Simulation summary

| crystal | space group | functional | enthalpy of formation [eV/atom] |
|---|---|---|---|
| ordered Ga0.5Al0.5As | Pmc2_1 | SevenNet-l3i5 (machine-learned potential) | -0.42 |